Simulation summary

Within r2SCAN meta-GGA, a WTi3Mo2C6(100) slab (C2/m) (13.7 Å film) is found to have a mean density of states in a window of roughly ±0.2 eV centred on E_F of 0.374 states/eV per atom.

an Ag3Al(001) slab (C2/c) (11.7 Å film) was studied in mBEEF, where its mean density of states in a window of roughly ±0.2 eV centred on E_F equals 0.289 states/eV per atom.

A (100) film of La3B2N4 (about 7 Å thick, with Y for the outermost La) was studied in MVS, where its mean density of states in a window of roughly ±0.2 eV centred on E_F equals 0.293 states/eV per atom.

PdNi2P (Cmcm) was studied in DFT (PBEsol), where its mean density of states in a window of roughly ±0.2 eV centred on E_F equals 0.430 states/eV per atom.

a Rh4Ni5(100) slab (I4/mmm) (3.9 Å film) was studied in HSE06 hybrid DFT (remark: doubtful: the cells may be in different spin or electronic states, so their differences needn't come from the stated change), where its mean density of states in a window of roughly ±0.2 eV centred on E_F equals 0.319 states/eV per atom and its spin polarisation in the vicinity of the Fermi level equals -6.27 %.

Within r2SCAN+SOC, the (001) surface of NbRhAs2 (Pnma) (12.7 Å film) is found to have a mean density of states in a window of roughly ±0.2 eV centred on E_F of 0.583 states/eV per atom.

an YSc2ZrSb2(100) slab (I4mm) (6.2 Å film) was studied in DFT-LDA, where its mean density of states in a window of roughly ±0.2 eV centred on E_F equals 1.196 states/eV per atom.

The (010) surface of Ba3Pd2Cu2 (C2/m) (8.7 Å film) was studied in DFT (PBEsol), where its mean density of states in a window of roughly ±0.2 eV centred on E_F equals 0.552 states/eV per atom.